Crystal, Symmetry, System, Theory, Remark, Net spin on the atom (in its Voronoi cell) [electrons], Net s spin on the atom (in its PAW sphere) [electrons], Net p spin on the atom (in its PAW sphere) [electrons], Net d spin on the atom (in its PAW sphere) [electrons]
alpha-quartz SiO2, P3221, "V_Si center, charge -1, spin 1/2, about C1 symmetry, nucleus: Si with 4 O at 1.61 to 1.64 Å, 1.64 Å from the atom with the most spin", HSE06, this charge is never the stable one, 0.000, -0.004, -0.007, 0.005